DFT results

formula & space group & system & functional & enthalpy difference with respect to the I41/amd structure [meV atom⁻¹] \\
\hline
LaVO4 & I41/a & at 1.5 GPa & SevenNet-0 (machine-learned potential) & 7.010 \\